Simulation summary

Calculations on a Ga atom (bonded to 4 O; 3.57 Å from the defect) at an O vacancy holding one H (charge -1; as H on metal; the missing O was bonded to 1 In, 1 Ga and 1 Zn; nearest metals Ga at 1.5 Å, In at 1.8 Å, Zn at 2.3 Å, In at 3.4 Å and Ga at 3.6 Å) in amorphous phase of In-Ga-Zn-O with 1:4:1 cation stoichiometry with HSE06 on r2SCAN geometries (remark: such values missed their lab check; a learned potential made the glass; metals trap two of the electrons, and in HSE06 such forms are almost never as stable as charge +1) yield a quadrupole coupling C_Q of ⁷¹Ga of 15.4 MHz.
With HSE06 hybrid DFT, we obtain for the (Mo_In–Mg_In) defect complex in cubic indium sesquioxide (charge +1, spin 1/2, on the In site with 6 O at a mean 2.18 Å and the In site with 6 O at a mean 2.19 Å, about C1 symmetry, nucleus: Mo with 6 O at 1.81 to 2.20 Å, part of the defect and with the most spin) (remark: transition-metal guests' couplings missed their lab check; the orbital term is left out, and may be large) a principal ⁹⁵Mo hyperfine value (smallest in size) of 42.1 MHz, a principal ⁹⁵Mo hyperfine value (middle in size) of 67.7 MHz, a principal ⁹⁵Mo hyperfine value (largest in size) of 160 MHz and a core-polarization part of the isotropic ⁹⁵Mo hyperfine coupling of 19.1 MHz.
With r2SCAN+rVV10, we obtain for a bilayer of HfSSe (Se-Hf-S from the bottom) on HfSe2 with its upper layer shifted 7/12 of the cell's long diagonal from AbC CbA stacking (sites lettered from the bottom, anions in capitals, strained to a common lattice, AbC AcB is at 1/3) (remark: not checked against measurements) an energy relative to AbC AcB stacking of 8.63 meV per unit cell, an interlayer spacing between the facing atomic planes of 3.255 Å and an electrostatic potential step (vacuum above minus below) of 23.6 mV.
With binary-encounter-Bethe (BEB) theory on G0W0 levels//ωB97X-D3(BJ), we obtain for gaseous SnFI (name: fluoroiodotin) (remark: not checked against measurements) an electron energy at the peak of the ionization cross section of 60 eV.
Calculations on the reaction Si-O + HCl → Si-Cl + H-O of one molecule with one Si-O bond in Al2SiO5 (amorphous) (at one 1.61 Å bond picked as typical, with the attacked Si bonded to 4 O, and the leaving O to 2 Si at an angle of 144° to the bond) with rev-vdW-DF2 on r2SCAN+rVV10 geometries (remark: barely checked against measurements; a learned potential made the glass; other bonds change too; probably about 0.2 eV too low, to judge by coupled cluster on molecules; the search is unsure in glasses with a metal; includes the molecule's move from another atom, where it may react more easily) yield an activation barrier (from the molecule's lowest state beside the bond) of 2.48 eV.
Calculations on the recoil ejection of H2O from the surface of restructured form of amorphous Al2O3 with OH (kick along the outward normal to the group H2O as a whole, which has 1 O-Al bond to the surface and whose O lies 1.98 Å below the highest atom, 1.11 nm² cell at 0 K) with r2SCAN molecular dynamics (remark: not checked against measurements; a learned potential made the glass) yield an outward kinetic energy left to the H2O once it has escaped (estimated after a recoil of 2.029 eV) of 0.06 eV, an outward kinetic energy left to the H2O once it has escaped (estimated after a recoil of 2.141 eV) of 0.14 eV, an outward kinetic energy left to the H2O once it has escaped (estimated after a recoil of 2.407 eV) of 0.37 eV and an outward kinetic energy left to the H2O once it has escaped (estimated after a recoil of 2.897 eV) of 0.76 eV.
With r2SCAN on HSE06 geometries, we obtain for Au on Si's site next to Ga on Si's site in diamond cubic Si (Fd-3m) (charge +1, spin 1/2, about Cs symmetry, nucleus: Si with 4 Si at 2.33 to 2.36 Å, 6.14 Å from the atom with the most spin, mean of 2 alike) a net spin on the atom (in its Voronoi cell) of 0.028 electrons.
Calculations on a top La atom (originally bonded to 8 Cl) carrying 1 CF3COO (the surface has 1 Cl fewer) on LaCl3(10-10) (1.96 nm² cell) with r2SCAN+rVV10 yield a Bader charge of the La atom of 2.18 e, a total Bader charge of the ligands of -0.76 e, an outward displacement of the La atom of 0.01 Å, a length of the La atom's shortest bond to the surface of 2.89 Å and a number of the La atom's remaining bonds to the surface of 7.